Computed values

* amorphous ternary oxide containing gallium and zinc in a mole ratio of 5 to 1, Ga atom (neighbours O at 1.80, 1.81 and 1.86 Å; nearest metal Ga at 2.62 Å; 1.92 Å from the defect) with the most spin in its sphere at an O vacancy holding one H (charge 0; as H on metal; the missing O was bonded to 2 Ga and 1 Zn; nearest metals Ga at 1.6 Å, Ga at 1.9 Å, Zn at 2.3 Å, Ga at 3.0 Å and Ga at 3.3 Å): r²SCAN (remark: a learned potential made the glass; this form is never the stable one in HSE06) integrated s spin density within the atom's PAW sphere 0.072 electrons, p-projected spin density integrated over the atomic PAW sphere 0.099 electrons, l = 2 spin population in the atom's PAW augmentation sphere 0.013 electrons
* amorphous InGaZnO4, H atom (neighbours Zn at 1.71 Å (which has 3 O), Zn at 1.76 Å (3 O); nearest O at 2.82 and 2.90 Å) at an O vacancy holding one H (charge 0; as H on metal; the missing O was bonded to 1 Ga and 2 Zn; nearest metals Ga at 1.9 Å, Zn at 1.9 Å, Zn at 2.2 Å, Zn at 3.4 Å and Ga at 3.8 Å): r²SCAN (remark: a learned potential made the glass; it may ionize in a larger cell; this form is never the stable one in HSE06) integrated s spin density within the atom's PAW sphere 0.025 electrons
* amorphous In-Ga-Zn oxide (In:Ga:Zn = 1:3:6), In atom (neighbours O at 2.08, 2.10 and 2.14 Å; nearest metal Zn at 2.96 Å; 3.41 Å from the defect) with the most spin in its sphere at an O vacancy holding one H (charge 0; as H on metal; the missing O was bonded to 4 Zn; nearest metals Zn at 1.8 Å, Zn at 2.2 Å, Zn at 2.8 Å, Zn at 2.9 Å and In at 3.4 Å): r²SCAN (remark: a learned potential made the glass; it may ionize in a larger cell; this form is never the stable one in HSE06) integrated s spin density within the atom's PAW sphere 0.200 electrons, p-projected spin density integrated over the atomic PAW sphere 0.055 electrons, l = 2 spin population in the atom's PAW augmentation sphere 0.001 electrons
* In-Ga-Zn oxide (amorphous, 2:1:2 metal atomic ratio), Zn atom (neighbours O at 1.90 and 1.99 Å; H at 1.69 Å; nearest metal In at 2.77 Å; 1.69 Å from the defect) at an O vacancy holding one H (charge 0; as H on metal; the missing O was bonded to 2 In and 1 Zn; nearest metals Zn at 1.8 Å, In at 2.2 Å, In at 2.3 Å, Zn at 2.9 Å and Ga at 3.5 Å): HSE06 on r²SCAN geometries (remark: a learned potential made the glass; it may ionize in a larger cell; this form is never the stable one in HSE06) integrated s spin density within the atom's PAW sphere 0.055 electrons, p-projected spin density integrated over the atomic PAW sphere 0.062 electrons, l = 2 spin population in the atom's PAW augmentation sphere 0.006 electrons
* amorphous ternary oxide containing indium and zinc in a mole ratio of 5 to 1, In atom (neighbours O at 2.02, 2.05, 2.10 and 2.13 Å; H at 2.25 Å; nearest metal Zn at 2.97 Å; 2.25 Å from the defect) at an O vacancy with one H 2.5 Å away (charge 0; as H on metal; the missing O was bonded to 3 In and 1 Zn; the metals nearest to the vacant site are In at 2.0 Å, In at 2.4 Å, In at 2.5 Å, In at 2.5 Å and Zn at 3.7 Å): HSE06 on r²SCAN geometries (remark: a learned potential made the glass; it may ionize in a larger cell; this form is never the stable one in HSE06) integrated s spin density within the atom's PAW sphere 0.002 electrons, p-projected spin density integrated over the atomic PAW sphere 0.003 electrons, l = 2 spin population in the atom's PAW augmentation sphere 0.003 electrons
* amorphous ternary oxide containing gallium and zinc in a mole ratio of 1 to 1, Zn atom (neighbours O at 1.90, 1.90, 2.10 and 2.19 Å; nearest metal Zn at 3.05 Å; 4.84 Å from the defect) at an O vacancy holding one H (charge 0; as H on metal; the missing O was bonded to 1 Ga and 3 Zn; nearest metals Zn at 1.8 Å, Zn at 1.9 Å, Ga at 1.9 Å, Ga at 2.9 Å and Zn at 3.0 Å): LAK on r²SCAN geometries (remark: a learned potential made the glass; it may ionize in a larger cell; this form is never the stable one in HSE06) integrated s spin density within the atom's PAW sphere 0.007 electrons, p-projected spin density integrated over the atomic PAW sphere 0.002 electrons, l = 2 spin population in the atom's PAW augmentation sphere 0.001 electrons
* In-Ga-Zn oxide (amorphous, 1:1:2 metal atomic ratio), O atom (neighbours Ga at 1.89 Å (which has 4 O), Zn at 1.93 Å (3 O), Zn at 2.02 Å (4 O), In at 2.59 Å (6 O); 3.14 Å from the defect) at an O vacancy holding one H (charge 0; as H on metal; the missing O was bonded to 3 In and 1 Zn; nearest metals Zn at 1.9 Å, In at 2.0 Å, In at 2.3 Å, In at 2.6 Å and Zn at 3.7 Å): LAK on r²SCAN geometries (remark: a learned potential made the glass; it may ionize in a larger cell; this form is never the stable one in HSE06) integrated s spin density within the atom's PAW sphere 0.011 electrons, p-projected spin density integrated over the atomic PAW sphere 0.046 electrons
* In-Ga-Zn oxide (amorphous, 3:1:2 metal atomic ratio), Ga atom (neighbours O at 1.82, 1.84, 1.85 and 1.88 Å; nearest metal Zn at 2.98 Å; 4.24 Å from the defect) at an O vacancy with one H 2.7 Å away (charge 0; as H on metal; the missing O was bonded to 1 In, 1 Ga and 2 Zn; the metals nearest to the vacant site are Ga at 1.7 Å, In at 2.0 Å, Zn at 2.8 Å, Zn at 3.0 Å and Zn at 3.0 Å): HSE06 on r²SCAN geometries (remark: a learned potential made the glass; it may ionize in a larger cell; this form is never the stable one in HSE06) integrated s spin density within the atom's PAW sphere 0.002 electrons, p-projected spin density integrated over the atomic PAW sphere 0.001 electrons, l = 2 spin population in the atom's PAW augmentation sphere 0.001 electrons
* In-Ga-Zn oxide (amorphous, 4:1:1 metal atomic ratio), In atom (neighbours O at 2.03, 2.19, 2.24, 2.31 and 2.39 Å; nearest metal Ga at 3.26 Å; 1.79 Å from the defect) at an O vacancy with one H 4.0 Å away (charge 0; as H on metal; the missing O was bonded to 3 In and 1 Ga; the metals nearest to the vacant site are In at 1.8 Å, In at 1.9 Å, In at 2.5 Å, In at 3.3 Å and In at 3.4 Å): HSE06 on r²SCAN geometries (remark: a learned potential made the glass; it may ionize in a larger cell; this form is never the stable one in HSE06) integrated s spin density within the atom's PAW sphere 0.061 electrons, p-projected spin density integrated over the atomic PAW sphere 0.041 electrons, l = 2 spin population in the atom's PAW augmentation sphere 0.008 electrons
* Ga2O3 in the amorphous phase, Ga atom (neighbours O at 1.87, 1.88, 1.93, 1.94 and 2.11 Å; nearest metal Ga at 2.85 Å; 3.89 Å from the defect) at an O vacancy holding one H (charge 0; as H on metal; the missing O was bonded to 3 Ga; nearest metals Ga at 1.6 Å, Ga at 1.8 Å, Ga at 2.3 Å, Ga at 3.3 Å and Ga at 3.7 Å): HSE06 on r²SCAN geometries (remark: a learned potential made the glass; this form is never the stable one in HSE06) integrated s spin density within the atom's PAW sphere 0.002 electrons, p-projected spin density integrated over the atomic PAW sphere 0.002 electrons, l = 2 spin population in the atom's PAW augmentation sphere 0.001 electrons
* amorphous ternary oxide containing indium and zinc in a mole ratio of 1 to 5, In atom (neighbours O at 2.14, 2.19, 2.23 and 2.42 Å; nearest metal Zn at 3.07 Å; 2.22 Å from the defect) with the most spin in its sphere at an O vacancy holding one H (charge 0; as H on metal; the missing O was bonded to 3 In; nearest metals In at 2.1 Å, In at 2.2 Å, In at 2.8 Å, In at 3.5 Å and Zn at 3.6 Å): LAK on r²SCAN geometries (remark: a learned potential made the glass; it may ionize in a larger cell; this form is never the stable one in HSE06) integrated s spin density within the atom's PAW sphere 0.211 electrons, p-projected spin density integrated over the atomic PAW sphere 0.084 electrons, l = 2 spin population in the atom's PAW augmentation sphere -0.004 electrons
* amorphous ternary oxide containing gallium and zinc in a mole ratio of 2 to 1, Zn atom (neighbours O at 1.88, 1.88 and 1.91 Å; nearest metal Ga at 2.75 Å; 1.91 Å from the defect) at an O vacancy (charge +1; the missing O was bonded to 2 Ga and 1 Zn; nearest metals Ga at 1.8 Å, Zn at 1.9 Å, Ga at 2.2 Å, Ga at 2.7 Å and Zn at 3.3 Å): LAK on r²SCAN geometries (remark: a learned potential made the glass; this form is never the stable one in HSE06) integrated s spin density within the atom's PAW sphere 0.009 electrons, p-projected spin density integrated over the atomic PAW sphere 0.030 electrons, l = 2 spin population in the atom's PAW augmentation sphere 0.025 electrons
* In-Ga-Zn oxide (amorphous, 2:3:1 metal atomic ratio), In atom (neighbours O at 2.06, 2.13, 2.14, 2.19, 2.26 and 2.53 Å; nearest metal Ga at 3.07 Å; 4.97 Å from the defect) at an O vacancy with one H 4.0 Å away (charge 0; as H on metal; the missing O was bonded to 2 In and 2 Ga; the metals nearest to the vacant site are In at 1.7 Å, Zn at 1.8 Å, Ga at 2.2 Å, Ga at 3.2 Å and Ga at 3.6 Å): r²SCAN (remark: a learned potential made the glass; it may ionize in a larger cell; this form is never the stable one in HSE06) integrated s spin density within the atom's PAW sphere 0.004 electrons, p-projected spin density integrated over the atomic PAW sphere 0.001 electrons, l = 2 spin population in the atom's PAW augmentation sphere 0.000 electrons
* amorphous In-Ga-Zn oxide (In:Ga:Zn = 2:1:1), O atom (neighbours Zn at 2.01 Å (which has 4 O), In at 2.16 Å (5 O), In at 2.23 Å (5 O), In at 2.31 Å (6 O); 2.75 Å from the defect) at an O vacancy with one H 2.3 Å away (charge 0; as H on metal; the missing O was bonded to 4 In; the metals nearest to the vacant site are In at 1.9 Å, In at 2.3 Å, In at 2.6 Å, In at 2.8 Å and In at 3.5 Å): r²SCAN (remark: a learned potential made the glass; this form is never the stable one in HSE06) integrated s spin density within the atom's PAW sphere 0.004 electrons, p-projected spin density integrated over the atomic PAW sphere 0.027 electrons
* amorphous ternary oxide containing indium and gallium in a mole ratio of 3 to 1, H atom (neighbours In at 1.86 Å (which has 4 O), In at 2.14 Å (5 O); nearest O at 2.56 and 2.70 Å) at an O vacancy with one H 2.6 Å away (charge 0; as H on metal; the missing O was bonded to 2 In and 1 Ga; the metals nearest to the vacant site are Ga at 1.9 Å, In at 2.3 Å, In at 2.3 Å, Ga at 3.0 Å and In at 3.4 Å): r²SCAN (remark: a learned potential made the glass; this form is never the stable one in HSE06) integrated s spin density within the atom's PAW sphere 0.024 electrons
* amorphous Ga-Zn oxide (Ga:Zn = 1:2), Zn atom (neighbours O at 1.93 and 1.97 Å; H at 1.64 Å; nearest metal Zn at 2.78 Å; 1.58 Å from the defect) at an O vacancy holding one H (charge 0; as H on metal; the missing O was bonded to 4 Zn; nearest metals Zn at 1.5 Å, Zn at 1.6 Å, Zn at 1.8 Å, Zn at 2.4 Å and Zn at 3.5 Å): HSE06 on r²SCAN geometries (remark: a learned potential made the glass; this form is never the stable one in HSE06) integrated s spin density within the atom's PAW sphere -0.005 electrons, p-projected spin density integrated over the atomic PAW sphere 0.033 electrons, l = 2 spin population in the atom's PAW augmentation sphere 0.015 electrons
* amorphous In-Zn oxide (In:Zn = 1:1), O atom (neighbours Zn at 1.87 Å (which has 2 O), Zn at 1.92 Å (4 O), In at 2.11 Å (6 O); 3.26 Å from the defect) at an O vacancy holding one H (charge 0; as H on metal; the missing O was bonded to 1 In and 2 Zn; nearest metals Zn at 1.8 Å, Zn at 1.9 Å, In at 2.7 Å, Zn at 3.2 Å and Zn at 3.7 Å): LAK on r²SCAN geometries (remark: a learned potential made the glass; this form is never the stable one in HSE06) integrated s spin density within the atom's PAW sphere 0.003 electrons, p-projected spin density integrated over the atomic PAW sphere 0.044 electrons
* amorphous ternary oxide containing gallium and zinc in a mole ratio of 1 to 5, Zn atom (neighbours O at 1.96, 2.00, 2.12 and 2.20 Å; H at 1.88 Å; nearest metal Zn at 2.74 Å; 1.88 Å from the defect) at an O vacancy holding one H (charge 0; as H on metal; the missing O was bonded to 4 Zn; nearest metals Zn at 1.9 Å, Zn at 1.9 Å, Zn at 2.2 Å, Zn at 2.7 Å and Zn at 2.9 Å): HSE06 on r²SCAN geometries (remark: a learned potential made the glass; it may ionize in a larger cell; this form is never the stable one in HSE06) integrated s spin density within the atom's PAW sphere 0.005 electrons, p-projected spin density integrated over the atomic PAW sphere 0.005 electrons, l = 2 spin population in the atom's PAW augmentation sphere 0.002 electrons
* amorphous ternary oxide containing indium and gallium in a mole ratio of 1 to 2, Ga atom (neighbours O at 1.79, 1.81, 1.85 and 1.86 Å; nearest metal Ga at 3.16 Å; 2.74 Å from the defect) at an O vacancy holding one H (charge 0; as H on metal; the missing O was bonded to 3 Ga; nearest metals Ga at 1.6 Å, Ga at 2.2 Å, Ga at 2.6 Å, Ga at 2.8 Å and Ga at 3.1 Å): LAK on r²SCAN geometries (remark: a learned potential made the glass; this form is never the stable one in HSE06) integrated s spin density within the atom's PAW sphere -0.002 electrons, p-projected spin density integrated over the atomic PAW sphere -0.003 electrons, l = 2 spin population in the atom's PAW augmentation sphere 0.000 electrons
* amorphous In-Ga-Zn oxide (In:Ga:Zn = 1:2:1), H atom (neighbours In at 1.79 Å (which has 5 O), Ga at 2.02 Å (5 O), Zn at 2.04 Å (4 O); nearest O at 2.37 and 2.41 Å) at an O vacancy with one H 3.8 Å away (charge 0; as H on metal; the missing O was bonded to 1 In and 2 Ga; the metals nearest to the vacant site are In at 1.5 Å, Ga at 1.8 Å, Zn at 2.3 Å, Ga at 2.8 Å and Zn at 3.7 Å): LAK on r²SCAN geometries (remark: a learned potential made the glass; this form is never the stable one in HSE06) integrated s spin density within the atom's PAW sphere 0.005 electrons
* amorphous ternary oxide containing indium and zinc in a mole ratio of 1 to 2, In atom (neighbours O at 2.08, 2.09, 2.22 and 2.27 Å; nearest metal Zn at 2.97 Å; 1.92 Å from the defect) with the most spin in its sphere at an O vacancy with one H 3.9 Å away (charge 0; as H on metal; the missing O was bonded to 1 In and 3 Zn; the metals nearest to the vacant site are In at 1.9 Å, Zn at 1.9 Å, In at 2.4 Å, In at 2.6 Å and Zn at 3.2 Å): LAK on r²SCAN geometries (remark: a learned potential made the glass; it may ionize in a larger cell; this form is never the stable one in HSE06) integrated s spin density within the atom's PAW sphere 0.060 electrons, p-projected spin density integrated over the atomic PAW sphere 0.047 electrons, l = 2 spin population in the atom's PAW augmentation sphere 0.005 electrons
* In-Ga-Zn oxide (amorphous, 2:1:3 metal atomic ratio), In atom (neighbours O at 2.09, 2.14, 2.18, 2.23 and 2.24 Å; nearest metal Zn at 2.96 Å; 5.12 Å from the defect) at an O vacancy with one H 3.5 Å away (charge 0; as H on metal; the missing O was bonded to 1 Ga and 3 Zn; the metals nearest to the vacant site are Zn at 1.6 Å, Zn at 2.0 Å, Zn at 2.0 Å, Zn at 2.2 Å and Zn at 3.2 Å): LAK on r²SCAN geometries (remark: a learned potential made the glass; this form is never the stable one in HSE06) integrated s spin density within the atom's PAW sphere 0.003 electrons, p-projected spin density integrated over the atomic PAW sphere 0.001 electrons, l = 2 spin population in the atom's PAW augmentation sphere 0.000 electrons
* amorphous ternary oxide containing indium and gallium in a mole ratio of 1 to 5, Ga atom (neighbours O at 1.84, 1.89, 1.91 and 2.02 Å; nearest metal Ga at 3.15 Å; 5.85 Å from the defect) at an O vacancy holding one H (charge 0; as H on metal; the missing O was bonded to 1 In and 2 Ga; nearest metals Ga at 1.9 Å, In at 2.2 Å, Ga at 2.3 Å, Ga at 3.1 Å and Ga at 3.5 Å): HSE06 on r²SCAN geometries (remark: a learned potential made the glass; this form is never the stable one in HSE06) integrated s spin density within the atom's PAW sphere 0.005 electrons, p-projected spin density integrated over the atomic PAW sphere 0.005 electrons, l = 2 spin population in the atom's PAW augmentation sphere 0.001 electrons
* In-Ga-Zn oxide (amorphous, 1:3:2 metal atomic ratio), Ga atom (neighbours O at 1.82, 1.85 and 1.86 Å; nearest metal Ga at 3.04 Å; 1.83 Å from the defect) with the most spin in its sphere at an O vacancy with one H 3.6 Å away (charge 0; as H on metal; the missing O was bonded to 1 Ga and 3 Zn; the metals nearest to the vacant site are Zn at 1.4 Å, Ga at 1.8 Å, Ga at 3.2 Å, Zn at 3.4 Å and Ga at 3.6 Å): LAK on r²SCAN geometries (remark: a learned potential made the glass; this form is never the stable one in HSE06) integrated s spin density within the atom's PAW sphere 0.082 electrons, p-projected spin density integrated over the atomic PAW sphere 0.097 electrons, l = 2 spin population in the atom's PAW augmentation sphere 0.006 electrons